La4PdAu3 (Pmm2)
functional: r2SCAN
nearest neighbours (Pd–Au): 3.10 Å
nearest neighbours (La–Pd): 3.11 Å
nearest neighbours (Au–Au): 3.12 Å
nearest neighbours (La–Au): 3.15 Å

monoclinic Cu₄Pt₂Pd₃ (C2/m, #12)
functional: r2SCAN
mean interband ε2 from 800 to 2500 nm: 48

La2CuPN (P21/m)
functional: r2SCAN
mean Bader charge (La): 1.60 e
mean Bader charge (Cu): -0.02 e
mean Bader charge (P): -1.47 e
mean Bader charge (N): -1.70 e

monoclinic Ir₂Mg₄B₃ (C2/m, #12)
functional: r2SCAN
energy of formation: -0.40 eV per atom

monoclinic TlKRb₂F₆ (C2/m, #12)
functional: r2SCAN
nearest neighbours (Tl–F): 2.17 Å
nearest neighbours (K–F): 2.55 Å
nearest neighbours (Rb–F): 2.80 Å

tetragonal Au₄Pd₄Ti (I4/mmm, #139)
functional: r2SCAN
field gradient Vzz (Ti): -1.18 ×10²¹ V/m²
field gradient's asymmetry (Ti): 0.00
quadrupole coupling size (Ti): 7.02 MHz
highest NQR line (Ti): 1.50 MHz
field gradient Vzz (Pd): -6.22 ×10²¹ V/m²
field gradient's asymmetry (Pd): 0.38

rhombohedral SnAg₇Se₆ (R3, #146)
functional: r2SCAN
states at Fermi level with spin-orbit coupling: 0.66 per eV per atom

YZrNi2 (P21/m)
functional: r2SCAN
resistivity times mean free path along worst axis: 21.7 ×10⁻¹⁶ Ω m²

monoclinic HgAg₂SiSe₂S₂ (C2, #5)
functional: r2SCAN
elastic constant (C11): 64.2 GPa
elastic constant (C12): 39.9 GPa
elastic constant (C13): 37.5 GPa
elastic constant (C22): 60.8 GPa
elastic constant (C23): 43.8 GPa
elastic constant (C33): 72.6 GPa

rhombohedral IrTe₆Cl₃ (R3̄c, #167)
functional: r2SCAN+rVV10
bulk modulus: 25 GPa

orthorhombic Al₄PtRu₃ (Pmmm, #47)
functional: r2SCAN
states at the Fermi level per eV per atom of its element (Ru 4d): 0.99
states at the Fermi level per eV per atom of its element (Pt 5d): 0.20
states at the Fermi level per eV per atom of its element (Al 3p): 0.13

orthorhombic RuOF₂ (Pca2₁, #29)
functional: r2SCAN+rVV10
energy of formation: -1.63 eV per atom